{"formula": "ZnO (zinc oxide)", "case": "Li–Ag defect pair (Li_Zn–Ag_Zn), charge -1, spin 1/2, about Cs symmetry, nucleus: Ag with 4 O at 2.02 to 2.31 Å, part of the defect and with the most spin", "xc": "DD-PBE0 on HSE06 geometries", "remark": "transition-metal guests' couplings missed their lab check; the orbital term is left out, and may be large", "isotropic hyperfine coupling constant of ¹⁰⁷Ag [MHz]": -15.2, "b(¹⁰⁷Ag) (A∥ = a + 2b) [MHz]": -29.0}